Computed values

CdHf5 [P4/mmm]; SevenNet-l3i5 (machine-learned potential); Hill shear modulus 26.93 GPa; E_Hill 73.68 GPa; c11 122.5 GPa; c12 79.62 GPa; c13 78.32 GPa; c33 121.3 GPa
Bi4CdGa4Te [R3m]; MACE-MPA-0 (machine-learned potential); Hill shear modulus 15.54 GPa; E_Hill 41.24 GPa; c11 65.93 GPa; c12 28.69 GPa; c13 24.81 GPa; c33 68.66 GPa
AlGa3In4Sb8 [P-4m2]; DFT (PBEsol); Hill shear modulus 23.65 GPa; E_Hill 60.66 GPa; c11 80.86 GPa; c12 23.17 GPa; c13 35.44 GPa; c33 68.42 GPa
Ge2Hg2P3Sb [C2]; PET-MAD-S 1.6 (machine-learned potential); Hill shear modulus 30.12 GPa; E_Hill 78.03 GPa; Voigt-Reuss-Hill Poisson ratio ν_VRH 0.295; longitudinal sound velocity vl (polycrystalline) 4.003 km/s; isotropic aggregate VS 2.158 km/s; θD from the mean sound velocity 247.2 K
GeMg4O8Si [F-43m]; rigid-ion Morse (force field); Hill shear modulus 89.30 GPa; E_Hill 228.8 GPa; c11 272.2 GPa; c12 125.4 GPa; c44 101.8 GPa; Voigt-Reuss-Hill Poisson ratio ν_VRH 0.281
MgPd2Ru [P4/mmm]; PET-OMat-S (machine-learned potential); Hill shear modulus 47.73 GPa; E_Hill 128.8 GPa; c11 175.5 GPa; c12 123.7 GPa; c13 125.9 GPa; c33 178.9 GPa
CsLiP2Zn2 [P-3m1]; PET-OMat-S (machine-learned potential); Hill shear modulus 20.89 GPa; E_Hill 53.10 GPa; c11 86.08 GPa; c12 22.20 GPa; c13 24.17 GPa; c33 47.56 GPa
RbSbTe2 [R-3m]; DFT (PBEsol); Hill shear modulus 15.79 GPa; E_Hill 39.98 GPa; c11 51.33 GPa; c12 13.48 GPa; c13 19.70 GPa
F6LiNaTi [P312]; DFT (PBEsol); Hill shear modulus 26.47 GPa; E_Hill 67.69 GPa; highest zone-center phonon frequency of the computed cell 589.3 cm-1; alloy formation enthalpy from the P-31m parent compounds Li2TiF6 and Na2TiF6 14.86 meV/atom; Voigt-Reuss-Hill Poisson ratio ν_VRH 0.279; longitudinal sound velocity vl (polycrystalline) 5.309 km/s
AsRuV [F-43m]; PET-OMAD-S (machine-learned potential); Hill shear modulus 50.71 GPa; E_Hill 139.2 GPa; c11 236.6 GPa; c12 153.6 GPa; c44 57.97 GPa; Voigt-Reuss-Hill Poisson ratio ν_VRH 0.372
NaLiBaSnO4 [I-4]; MACE-MPA-0+D3(BJ) (machine-learned potential); Hill shear modulus 29.59 GPa; E_Hill 77.66 GPa; highest zone-center phonon frequency of the computed cell 605.7 cm-1; alloy formation enthalpy from the I-42m parent compounds Li2BaSnO4 and Na2BaSnO4 -14.47 meV/atom; Voigt-Reuss-Hill Poisson ratio ν_VRH 0.312; longitudinal sound velocity vl (polycrystalline) 4.731 km/s
Al2Ge2O8Sr [P-3]; DFT (PBEsol); Hill shear modulus 34.92 GPa; E_Hill 92.56 GPa; c11 153.5 GPa; c12 77.00 GPa; c13 53.81 GPa
Cl2O4PbSb2Sr [Amm2]; MACE-MPA-0+D3(BJ) (machine-learned potential); Hill shear modulus 25.90 GPa; E_Hill 66.85 GPa; Voigt-Reuss-Hill Poisson ratio ν_VRH 0.291; longitudinal sound velocity vl (polycrystalline) 3.850 km/s; isotropic aggregate VS 2.091 km/s; θD from the mean sound velocity 260.9 K
In3AlAs3Sb [R3m]; DFT (PBEsol); Hill shear modulus 25.06 GPa; E_Hill 65.14 GPa; c11 90.16 GPa; c12 38.96 GPa; c13 31.77 GPa; c33 102.4 GPa
Al3Co6CuW2 [I4mm]; EAM (force field); Hill shear modulus 39.69 GPa; E_Hill 106.1 GPa; highest zone-center phonon frequency of the computed cell 310.0 cm-1; Voigt-Reuss-Hill Poisson ratio ν_VRH 0.337; longitudinal sound velocity vl (polycrystalline) 4.256 km/s; isotropic aggregate VS 2.111 km/s
Ba2LiNbO6 [Fm-3m]; MACE-MPA-0 (machine-learned potential); Hill shear modulus 28.14 GPa; E_Hill 75.37 GPa; c11 106.3 GPa; c12 64.20 GPa; c44 34.18 GPa; Voigt-Reuss-Hill Poisson ratio ν_VRH 0.339
Cd3HgMg2S3Te3 [P31m]; DFT (PBEsol); Hill shear modulus 13.93 GPa; E_Hill 38.03 GPa; highest zone-center phonon frequency of the computed cell 350.7 cm-1; alloy formation enthalpy from the P3m1 parent compounds MgCdSTe and HgCdSTe 0.448 meV/atom; Voigt-Reuss-Hill Poisson ratio ν_VRH 0.365; longitudinal sound velocity vl (polycrystalline) 3.580 km/s
ordered Cd0.6Zn0.4Te [Imm2]; Stillinger-Weber (force field); Hill shear modulus 20.75 GPa; E_Hill 54.35 GPa; Voigt-Reuss-Hill Poisson ratio ν_VRH 0.310; longitudinal sound velocity vl (polycrystalline) 3.600 km/s; isotropic aggregate VS 1.890 km/s; θD from the mean sound velocity 199.0 K
C5GeSi5Sn [P3m1]; PET-MAD-S 1.6 (machine-learned potential); Hill shear modulus 105.4 GPa; E_Hill 261.8 GPa; c11 312.5 GPa; c12 77.91 GPa; c13 97.03 GPa; c33 361.5 GPa
HgS3Zn2 [R3m]; MACE-MPA-0 (machine-learned potential); Hill shear modulus 24.33 GPa; E_Hill 64.46 GPa; c11 92.25 GPa; c12 45.15 GPa; c13 40.13 GPa; c33 117.6 GPa
Zn3SSeTe [Imm2]; PET-OMat-S (machine-learned potential); Hill shear modulus 25.98 GPa; E_Hill 67.19 GPa; Voigt-Reuss-Hill Poisson ratio ν_VRH 0.293; longitudinal sound velocity vl (polycrystalline) 4.235 km/s; isotropic aggregate VS 2.291 km/s; θD from the mean sound velocity 262.8 K
YPdP [P63/mmc]; vdW-DF3-opt2; Hill shear modulus 49.47 GPa; E_Hill 130.6 GPa; c11 225.0 GPa; c12 119.3 GPa; c13 76.65 GPa; c33 142.7 GPa
SSe6Sn8Te [Cmmm]; PET-OMAD-S (machine-learned potential); Hill shear modulus 22.49 GPa; E_Hill 59.01 GPa; Voigt-Reuss-Hill Poisson ratio ν_VRH 0.312; longitudinal sound velocity vl (polycrystalline) 3.644 km/s; isotropic aggregate VS 1.905 km/s; θD from the mean sound velocity 212.8 K
CaRh2SrZn [Imm2]; PET-OMat-S (machine-learned potential); Hill shear modulus 24.49 GPa; E_Hill 65.37 GPa; Voigt-Reuss-Hill Poisson ratio ν_VRH 0.335; longitudinal sound velocity vl (polycrystalline) 4.038 km/s; isotropic aggregate VS 2.013 km/s; θD from the mean sound velocity 240.3 K
As2AuIn3Te2 [P-4m2]; PET-OMat-S (machine-learned potential); Hill shear modulus 19.08 GPa; E_Hill 50.08 GPa; c11 71.21 GPa; c12 24.21 GPa; c13 36.96 GPa; c33 61.67 GPa
InMgPdSn [P3m1]; PET-MAD-S 1.6 (machine-learned potential); Hill shear modulus 21.34 GPa; E_Hill 57.20 GPa; c11 83.16 GPa; c12 44.26 GPa; c13 35.30 GPa; c33 154.5 GPa
MoN3NbZr [P-3m1]; SevenNet-l3i5 (machine-learned potential); Hill shear modulus 99.43 GPa; E_Hill 267.5 GPa; c11 406.6 GPa; c12 205.8 GPa; c13 216.5 GPa; c33 515.2 GPa
Cs3SbTe3 [R3m]; MACE-MPA-0 (machine-learned potential); Hill shear modulus 2.51 GPa; E_Hill 6.45 GPa; c11 5.79 GPa; c12 1.96 GPa; c13 4.66 GPa; c33 21.21 GPa
Ir3Na3S5Se [Cm]; PET-OMAD-S (machine-learned potential); Hill shear modulus 36.50 GPa; E_Hill 92.98 GPa; highest zone-center phonon frequency of the computed cell 353.6 cm-1; alloy formation enthalpy from the R-3m parent compounds NaIrS2 and NaIrSe2 6.232 meV/atom; Voigt-Reuss-Hill Poisson ratio ν_VRH 0.274; longitudinal sound velocity vl (polycrystalline) 4.138 km/s
AgAu2In [I4/mmm]; PET-OMat-S (machine-learned potential); Hill shear modulus 12.27 GPa; E_Hill 35.28 GPa; c11 104.7 GPa; c12 81.81 GPa; c13 93.74 GPa; c33 105.0 GPa
CdCu2SSnTe3 [Cm]; MACE-MPA-0 (machine-learned potential); Hill shear modulus 15.55 GPa; E_Hill 41.70 GPa; Voigt-Reuss-Hill Poisson ratio ν_VRH 0.341; longitudinal sound velocity vl (polycrystalline) 3.390 km/s; isotropic aggregate VS 1.665 km/s; θD from the mean sound velocity 182.0 K
ordered HgS0.8Se0.2 [Imm2]; Stillinger-Weber (force field); Hill shear modulus 22.99 GPa; E_Hill 61.69 GPa; Voigt-Reuss-Hill Poisson ratio ν_VRH 0.341; longitudinal sound velocity vl (polycrystalline) 3.493 km/s; isotropic aggregate VS 1.714 km/s; θD from the mean sound velocity 194.3 K